With PBEsol, we obtain for TiMoN in P4/nmm (remark: without LO-TO splitting) a top optical phonon of 635 cm-1.

With PET-OMat-S (machine-learned potential), we obtain for BaCaZnBi2 in Cmc21 (remark: without LO-TO splitting) a top optical phonon of 201 cm-1.

Calculations on Ag2HgGeS3Se in Cm with PET-OMat-S (machine-learned potential) (remark: without LO-TO splitting) yield a top optical phonon of 335 cm-1.

Calculations on HfTaMn2 in P4/mmm with PBEsol (remark: without LO-TO splitting) yield a top optical phonon of 277 cm-1.

With MACE-MPA-0 (machine-learned potential), we obtain for CaMgP in I4/mmm (remark: without LO-TO splitting) a top optical phonon of 252 cm-1.

Calculations on Sc3RhCo2Ge3 in Amm2 with PET-OMat-S (machine-learned potential) (remark: without LO-TO splitting) yield a top optical phonon of 298 cm-1.

Calculations on Ca4Ag2Ga in R-3m with MACE-MPA-0 (machine-learned potential) (remark: without LO-TO splitting) yield a top optical phonon of 170 cm-1.

Calculations on Ni2AgSn in Ama2 with PET-OMat-S (machine-learned potential) (remark: without LO-TO splitting) yield a top optical phonon of 215 cm-1.